- BeZnTe2 [Cm], (010) surface, 10.3 Å film: hybrid DFT (HSE06) conduction band minimum below the vacuum level 3.2 eV